Simulation summary

Formula; Case; Functional; Remark; Result
isolated system of one neutral oxygen atom and one neutral sulfur atom; lowest electronic state found, head-on collision, vs. center-of-mass energy; scalar-relativistic CCSD(T); not checked against measurements; "internuclear separation at closest approach for E = 1000 eV 0.3301 angstrom; internuclear separation at closest approach for E = 3000 eV 0.1997 angstrom"
the reaction CCCHO* + O* → CCCO* + OH* on Cu(111); -; harmonic transition-state theory on r2SCAN+rVV10//rev-vdW-DF2; the same calculation in rev-vdW-DF2 missed its lab check on barriers; "log10 of the forward rate coefficient in s⁻¹ per surface site at 200 °C, for unit coverages of the reactants 2.9; log10 of the forward rate coefficient in s⁻¹ per surface site at 300 °C, for unit coverages of the reactants 4.7; log10 of the forward rate coefficient in s⁻¹ per surface site at 400 °C, for unit coverages of the reactants 5.9; log10 of the reverse rate coefficient in s⁻¹ per surface site at 300 °C, for unit coverages of the reacting species 3.0"
gas-phase reaction HfCp2Cl2 + Si(OH)(NH2)3 → Hf(OSi(NH2)3)CpCl2 + CpH; "second reactant: a molecular model of a silanol on nitride; surface modeled: silicon nitride"; PBE0-D3(BJ)//ωB97X-D3(BJ); "not checked against measurements; another of the model's groups binds in the highest saddle, which may lie too low"; ΔH‡ (298 K, singlet path, vs. separated reactants) 26.2 kJ mol⁻¹
amorphous In-Ga-Zn oxide (In:Ga:Zn = 2:1:1); "Ga atom (bonded to 5 O; 3.56 Å from the defect) at interstitial H (charge +1; as a hydroxyl; nearest metals Zn at 2.5 Å, In at 2.6 Å, In at 2.7 Å, In at 2.9 Å and In at 3.2 Å)"; r2SCAN; "not checked against measurements; a learned potential made the glass; without the cell's charged background, about 0.2 eV higher per unit of positive charge; with the core hole its sign may differ"; "initial-state ΔBE(Ga 1s) vs. the Ga mean in the defect-free film 0.22 eV; initial-state contribution to the Ga 1s binding energy shift, referenced to the same atom with no defect present 0.01 eV"